Simulation summary

Task: estimate the SevenNet-0 (machine-learned potential) result for HfO6Sr2Ti [#38] (relaxed from orthorhombic Amm2).
Answer: formation energy -3.28 eV per atom

Q: What does PBE give for O6Sc3Y [#146]?
A: The formation energy is -3.50 eV per atom.

Q: What does r²SCAN give for Al2As3Ga [#44]?
A: The formation energy is -0.57 eV per atom.

Task: estimate the PET-MAD-S 1.6 (machine-learned potential) result for Ga2AlAs2Sb [I-4m2].
Answer: formation energy -0.41 eV per atom

Q: What does SevenNet-0 (machine-learned potential) give for CoHfPtSi2 [#119]?
A: The formation energy is -0.79 eV per atom.

Task: estimate the PBE result for AlGaPSb [#160].
Answer: formation energy -0.28 eV per atom

Task: estimate the PET-OMAD-S (machine-learned potential) result for Al2Ga2InSb5 [#8].
Answer: formation energy -0.11 eV per atom

Q: What does PET-OMat-S (machine-learned potential) give for B2CoFe2Pd [#28]?
A: The formation energy is -0.15 eV per atom.

Task: estimate the r²SCAN result for InBi [R-3m].
Answer: formation energy 0.13 eV per atom

Q: What does PBE+D3(BJ) give for Al2As5GaIn2 [#8] (remark: doubtful: it includes the strain energy of another functional's geometry)?
A: The formation energy is -0.27 eV per atom.

Q: What does PBEsol give for AgCuIn2 [#25]?
A: The formation energy is 0.10 eV per atom.

Q: What does MACE-MPA-0 (machine-learned potential) give for LuO8Si2Ta [#119]?
A: The formation energy is -3.16 eV per atom.

Task: estimate the PBEsol result for Ag4Co [#2].
Answer: formation energy 0.28 eV per atom

Task: estimate the PET-OMAD-S (machine-learned potential) result for S2Se3TeZr3 [#146].
Answer: formation energy -1.35 eV per atom

Q: What does PBEsol give for HfTiSiGe [Pm]?
A: The formation energy is -0.76 eV per atom.

Q: What does PBEsol give for Pb2ZrRuO6 [Fm-3m]?
A: The formation energy is -1.77 eV per atom.

Q: What does PBE give for Sc6Te2V [#189] (remark: doubtful: it includes the strain energy of another functional's geometry)?
A: The formation energy is -0.53 eV per atom.

Q: What does PW91 give for MoNbRu6 [#123]?
A: The formation energy is -0.08 eV per atom.

Task: estimate the PBE+D3(BJ) result for CuPt-ordered InP0.5As0.5.
Answer: formation energy -0.20 eV per atom

Q: What does PBE give for LiTaO3 [R-3c]?
A: The formation energy is -2.72 eV per atom.
When LiTaO3 (hexagonal, R3c) is measured, the formation enthalpy is -1419.2 kJ/mol, or -2.9418 eV/atom (298 K).

Q: What does MACE-MPA-0 (machine-learned potential) give for ScGaAl2O6 [R3]?
A: The formation energy is -2.95 eV per atom.

Q: What does RPBE give for GaIn2O6Sc [#146] (remark: doubtful: it includes the strain energy of another functional's geometry)?
A: The formation energy is -1.90 eV per atom.

Q: What does PBE give for MgS2Sr [#166]?
A: The formation energy is -1.72 eV per atom.

Task: estimate the LDA result for GaB2N2P [Cm] (remark: doubtful: it includes the strain energy of another functional's geometry).
Answer: formation energy -0.44 eV per atom